Computed values

| formula | symmetry | method | calculated energy gap [eV] |
|---|---|---|---|
| La2GaN3 | C2/c | HISS | 3.1 |